DFT-PBEsol gives Nb5AsTe2 in Pm (far pair) a DOS within ~0.4 eV of EF of 0.654 states/eV per atom and an E_int of the pair (< 0 for attraction) of -1.037 eV. DFT-PBEsol gives the SrLaCo (001) surface in Cmcm (5.9 Å film) a γ_surf of 0.6 J/m2. DFT-HSE06 gives the Cs2PbCl2At2 (100) surface in I4/mmm (11.3 Å film) an IP of 5.7 eV. DFT (LDA) gives MgBeSe2 in P3m1 a calculated bandgap of 2.5 eV. MVS predicts that a neutral zinc vacancy defect (Vac_Zn) (site 1 of 2) in Ca5AuZn4 in P4/mmm (40-atom cell) has a DOS within ~0.4 eV of EF of 0.611 states/eV per atom. DFT-r2SCAN predicts that an aluminum substitutional on zinc (Al_Zn) (next to 4 S) in Zn4S3Te in P-4m2 (1 in 16) has a cell parameter a of 3.984 angstrom, a cell length c of 11.03 angstrom, a mean distance between the dopant and its 4 nearest neighbours of 2.305 angstrom and a volume change per atom of 1.152 %. PBEsol+DMFT predicts that the In2MnTeO8 (100) surface in Cmmm (9.9 Å film) has a largest persistent d-electron local moment in the paramagnet of 3.001 Bohr magnetons and a largest instantaneous d-shell moment m_inst of 3.189 Bohr magnetons. DFT-r2SCAN gives the (101) surface of AgTaO3 in P4/mbm (6.4 Å film) a γ_surf of 0.8 J/m2.